DFT results

Ta4CSb2P (P-3m1, trigonal) was studied in PBEsol, where its N(E) within ~0.2 eV of EF equals 0.476 states/eV per atom, its Hill shear modulus equals 74.95 GPa, its Young's modulus E in the Hill approximation equals 196.3 GPa, its C11 equals 245.6 GPa, its C12 equals 109.5 GPa and its C13 equals 145.7 GPa.

TaTiSi2As2 (P4mm, tetragonal) (keeping the TaVSi2As2 lattice) was studied in PBEsol, where its N(E) within ~0.2 eV of EF equals 0.264 states/eV per atom, its direction-averaged Drude plasma frequency equals 3.685 eV, its ωp (basal plane) equals 4.224 eV, its bare c-axis plasma frequency ωp,c equals 2.247 eV, its directionally averaged resistivity–mean free path product equals 19.53 10⁻¹⁶ Ω m² and its in-plane ρλ product equals 15.05 10⁻¹⁶ Ω m².

tungsten oxide (WO2) (Fm-3m, cubic) was studied in LDA, where its N(E) within ~0.2 eV of EF equals 1.357 states/eV per atom and its Fermi velocity averaged over the Fermi surface equals 2.179 10⁵ m/s.

YZn2GaAl intermetallic (Imm2, orthorhombic) was studied in HSE12+SOC, where its N(E) within ~0.2 eV of EF equals 0.160 states/eV per atom.

MgLu3O (Pmmm) was studied in PBEsol, where its N(E) within ~0.2 eV of EF equals 0.736 states/eV per atom, its Hill shear modulus equals 39.59 GPa, its Young's modulus E in the Hill approximation equals 99.60 GPa, its direction-averaged Drude plasma frequency equals 3.778 eV, its directionally averaged resistivity–mean free path product equals 14.66 10⁻¹⁶ Ω m² and its ν_VRH equals 0.258.

Within LDA (VWN), tungsten vanadium silicide (W2VSi6) (Fmmm, orthorhombic) is found to have a N(E) within ~0.2 eV of EF of 0.318 states/eV per atom.

Within r²SCAN, Cu3Cd (Pm-3m) (on the lattice of Au3Cd) is found to have a N(E) within ~0.2 eV of EF of 0.340 states/eV per atom, a direction-averaged Drude plasma frequency of 8.282 eV and a directionally averaged resistivity–mean free path product of 8.679 10⁻¹⁶ Ω m².

TaTiSi (I4/mmm) (on the lattice of ZrTiSi) was studied in r2SCAN+SOC, where its N(E) within ~0.2 eV of EF equals 0.630 states/eV per atom.

yttrium copper arsenide (YCu5As) (P4/mmm, tetragonal) was studied in HSE06, where its N(E) within ~0.2 eV of EF equals 0.309 states/eV per atom.

Within SCAN+rVV10, lanthanum platinum germanide (LaPtGe) (I41md, tetragonal) is found to have a N(E) within ~0.2 eV of EF of 0.591 states/eV per atom.

Within LDA, Pd5PtAg2 (P2/m) is found to have a N(E) within ~0.2 eV of EF of 1.392 states/eV per atom.

Within PBEsol+SOC, SnTi3CGe3 (P3m1, trigonal) is found to have a N(E) within ~0.2 eV of EF of 0.730 states/eV per atom.